Relaxed structures from a DFT study of Ba on Hf's site next to F on O's site in HfO2 (P21/c)

They can include metastable forms and reference structures, such as a clean host or a free molecule. Learned potentials proposed many of the starting structures, and made any amorphous part.

A periodic cell (BaFHf47O95, charge -1), relaxed in HSE06:
144
Lattice="-4.2489 10.3633 -5.2169 4.2489 10.3633 5.2169 11.0918 -5.1816 -5.2374" pbc="T T T"
Ba 7.807 5.189 -9.005
O 6.023 6.616 -7.816
O 6.705 9.05 -7.747
O 6.425 3.647 -7.641
O 8.462 0.852 -7.038
O 3.31 6.003 -7.019
O 8.484 11.247 -7.046
O 8.59 6.09 -6.786
Hf 5.103 10.118 -6.768
Hf 5.066 4.969 -6.744
Hf 7.277 2.342 -6.304
Hf 7.298 7.524 -6.298
Hf 2.209 7.558 -6.329
O 9.026 3.428 -6.089
O 3.933 8.608 -6.05
O 9.002 -1.688 -6.038
O 3.891 3.46 -6.001
O -1.226 8.65 -6.012
O 9.016 8.67 -6.013
O 10.801 -3.8 -5.524
O 0.655 6.423 -5.352
O 5.702 11.598 -5.35
O 5.725 1.243 -5.331
O 10.858 1.258 -5.347
O 5.728 6.409 -5.281
O 10.906 6.447 -5.305
O 10.848 11.539 -5.341
O 0.597 11.63 -5.311
O 6.221 3.916 -5.084
O 1.138 9.097 -5.142
O 6.216 9.1 -5.125
O 8.038 1.717 -4.404
O 2.932 6.921 -4.413
O 2.904 12.092 -4.409
O 7.998 12.053 -4.449
F -2.152 12.394 -4.399
O 7.995 6.965 -4.332
Hf 9.756 2.802 -4.163
Hf 9.677 13.119 -4.166
Hf 9.791 -2.407 -4.146
Hf 4.66 2.805 -4.132
Hf -0.399 7.947 -4.147
Hf 4.66 7.982 -4.14
Hf 9.754 7.984 -4.142
Hf 4.64 13.147 -4.149
Hf -0.308 13.263 -4.121
Hf 6.881 0.196 -3.697
Hf 12.001 0.214 -3.715
Hf 1.783 5.402 -3.711
Hf 6.865 5.395 -3.693
Hf 11.976 5.407 -3.709
Hf 1.738 10.543 -3.668
Hf 6.853 10.551 -3.707
Hf 11.979 10.571 -3.727
Hf 6.865 15.752 -3.723
O 8.593 4.327 -3.451
O 3.521 9.531 -3.451
O 8.604 -0.884 -3.433
O 3.493 4.324 -3.423
O 8.587 9.498 -3.421
O -1.122 9.591 -3.391
O 3.502 14.694 -3.444
O 8.563 14.682 -3.446
O 10.41 1.328 -2.755
O 10.398 11.605 -2.763
O 5.31 1.323 -2.715
O 0.204 6.504 -2.724
O 5.298 6.523 -2.706
O 10.395 6.504 -2.731
O 5.314 11.691 -2.74
O 0.236 11.775 -2.688
O 5.296 16.885 -2.745
O 5.793 -1.34 -2.513
O 5.786 3.834 -2.49
O 10.871 3.842 -2.532
O 0.677 3.863 -2.526
O 5.801 9.019 -2.511
O 10.903 9.003 -2.526
O 5.789 14.191 -2.515
O 0.72 14.255 -2.497
O 0.934 9.001 -2.422
O 12.712 6.072 -1.851
O 7.613 0.831 -1.805
O 2.514 6.036 -1.813
O 7.588 6.01 -1.77
O 2.526 11.234 -1.798
O 7.615 11.227 -1.813
O 2.525 16.397 -1.787
O 2.475 0.866 -1.734
Hf 9.337 10.143 -1.55
Hf 4.212 -0.215 -1.512
Hf -0.912 4.981 -1.521
Hf 4.238 4.974 -1.531
Hf 9.325 4.963 -1.539
Hf -0.84 10.154 -1.463
Hf 4.23 10.151 -1.541
Hf -0.904 15.319 -1.513
Hf 4.252 15.326 -1.545
Hf 1.293 2.442 -1.181
Hf 6.456 2.345 -1.099
Hf 11.505 2.369 -1.125
Hf 1.369 7.545 -1.073
Hf 6.446 7.561 -1.093
Hf 11.556 7.563 -1.099
Hf 1.35 12.748 -1.073
Hf 6.451 12.736 -1.093
Hf 1.304 17.917 -1.102
O 8.165 3.419 -0.846
O 3.093 3.464 -0.82
O 13.093 3.536 -0.821
O 3.11 8.616 -0.802
O 8.171 8.626 -0.822
O 3.076 13.819 -0.831
O 4.89 6.439 -0.1
O 9.983 6.439 -0.129
O 4.891 11.619 -0.14
O 0.014 19.237 -0.137
O 0.266 3.94 0.088
O 10.425 3.921 0.095
O 5.412 3.953 0.113
O 0.242 9.099 0.13
O 5.393 9.119 0.091
O 10.474 9.109 0.094
O 0.266 14.257 0.11
O 5.373 14.291 0.1
O 2.096 6.907 0.82
O 7.184 6.945 0.82
O 12.295 6.901 0.786
O 2.105 12.077 0.8
O 7.182 12.093 0.821
O 2.027 17.356 0.851
Hf 3.818 7.993 1.078
Hf 8.914 7.999 1.074
Hf 3.797 13.176 1.055
Hf 6.048 5.434 1.539
Hf 6.014 10.573 1.51
O 2.667 4.34 1.791
O 2.608 9.489 1.792
O 7.747 9.516 1.81
O 2.633 14.695 1.783
O 4.472 11.715 2.43
O 4.461 6.537 2.506
O 4.95 9.049 2.662
Hf 3.317 10.134 3.658

A periodic cell (BaFHf47O95, charge -2, net moment 1 μB), relaxed in HSE06:
144
Lattice="-4.2489 10.3633 -5.2169 4.2489 10.3633 5.2169 11.0918 -5.1816 -5.2374" pbc="T T T"
O 6.088 6.568 -7.863
O 6.707 9.039 -7.75
O 6.5 3.687 -7.675
O 8.486 0.904 -7.058
O 3.343 6.001 -7.034
O 8.475 11.254 -7.037
Hf 5.113 4.965 -6.776
O 8.594 6.055 -6.825
Hf 5.105 10.114 -6.769
Hf 7.313 2.382 -6.291
Hf 2.219 7.544 -6.345
Hf 7.311 7.502 -6.335
O 3.944 8.599 -6.057
O 8.983 -1.673 -6.023
O 3.901 3.454 -6.018
O -1.283 8.684 -5.953
O 9.023 8.652 -6.033
O 8.935 3.571 -5.813
O 10.768 -3.825 -5.512
O 10.834 1.299 -5.354
O 0.646 6.427 -5.357
O 10.833 11.542 -5.355
O 5.748 1.265 -5.347
O 5.743 6.418 -5.308
O 10.88 6.427 -5.293
O 5.701 11.6 -5.336
O 0.609 11.65 -5.338
O 1.208 9.059 -5.182
O 6.214 3.926 -5.091
O 6.222 9.1 -5.128
O 8.051 1.69 -4.388
O 2.935 6.904 -4.431
O 8.021 6.938 -4.364
O 2.887 12.081 -4.409
O 8.01 12.056 -4.437
Hf 9.821 -2.432 -4.15
Hf -0.369 7.943 -4.198
Hf 4.646 7.991 -4.153
Hf 9.708 13.14 -4.154
Hf -0.442 13.235 -4.161
Hf 4.66 2.81 -4.142
Hf 9.744 2.815 -4.092
Hf 9.747 7.993 -4.132
Hf 4.618 13.141 -4.141
Ba -3.023 10.385 -3.89
Hf 6.887 0.19 -3.688
Hf 11.989 0.228 -3.719
Hf 1.784 5.388 -3.705
Hf 6.87 5.401 -3.697
Hf 11.982 5.415 -3.683
Hf 1.656 10.549 -3.702
Hf 6.848 10.56 -3.709
Hf 11.989 10.573 -3.733
Hf 6.872 15.752 -3.712
O 8.601 -0.906 -3.417
O 3.511 4.344 -3.45
O 3.453 9.492 -3.435
O 8.574 9.49 -3.417
O 3.48 14.678 -3.437
O 8.557 14.661 -3.435
O 8.562 4.31 -3.347
F -1.721 8.614 -2.819
O 10.404 11.617 -2.772
O 5.305 1.32 -2.723
O 10.411 1.317 -2.725
O 0.236 6.498 -2.73
O 5.315 6.536 -2.729
O 10.39 6.512 -2.721
O 0.135 11.723 -2.691
O 5.296 11.687 -2.737
O 5.299 16.877 -2.742
O 5.78 -1.347 -2.52
O 5.797 3.84 -2.509
O 0.677 3.87 -2.516
O 10.871 3.851 -2.498
O 0.708 9.036 -2.464
O 5.773 9.036 -2.517
O 10.889 9.01 -2.51
O 0.693 14.234 -2.493
O 5.773 14.191 -2.505
O 2.536 16.421 -1.853
O 7.615 0.835 -1.798
O 7.589 6.046 -1.772
O 2.531 6.066 -1.817
O 12.709 6.079 -1.841
O 2.472 11.236 -1.822
O 7.61 11.233 -1.82
O 2.467 0.852 -1.744
Hf 4.192 10.162 -1.558
Hf 4.205 -0.216 -1.488
Hf -0.909 4.979 -1.521
Hf 4.262 4.994 -1.547
Hf 9.313 4.972 -1.505
Hf 9.344 10.163 -1.548
Hf -0.913 15.32 -1.526
Hf 4.226 15.321 -1.549
Hf -0.852 10.143 -1.373
Hf 1.339 2.445 -1.106
Hf 6.44 2.358 -1.097
Hf 11.514 2.372 -1.096
Hf 1.334 7.543 -1.093
Hf 6.439 7.582 -1.095
Hf 11.556 7.572 -1.085
Hf 6.45 12.74 -1.092
Hf 1.323 12.751 -1.088
Hf 1.287 17.883 -1.115
O 3.127 3.483 -0.914
O 8.152 3.432 -0.814
O 13.106 3.541 -0.806
O 3.045 8.654 -0.808
O 8.152 8.662 -0.806
O 3.046 13.827 -0.82
O 4.873 6.469 -0.117
O 9.981 6.452 -0.115
O 4.874 11.626 -0.146
O 0.041 19.246 -0.111
O 10.419 3.922 0.115
O 0.22 3.994 0.08
O 5.396 3.967 0.086
O 5.356 9.128 0.083
O 10.458 9.117 0.1
O 0.252 14.249 0.123
O 5.357 14.288 0.104
O 0.247 9.104 0.153
O 2.096 17.185 0.709
O 2.032 2.14 0.788
O 2.062 6.933 0.799
O 7.178 6.927 0.795
O 12.298 6.897 0.791
O 2.087 12.072 0.79
O 7.181 12.086 0.816
Hf 3.794 8.003 1.068
Hf 8.898 8 1.079
Hf 3.794 13.167 1.075
Hf 6.016 5.414 1.51
Hf 5.997 10.576 1.519
O 2.689 4.453 1.762
O 2.594 9.489 1.807
O 7.714 9.486 1.842
O 2.606 14.649 1.821
O 4.454 11.7 2.432
O 4.45 6.537 2.489
O 4.932 9.043 2.659
Hf 3.328 10.142 3.677
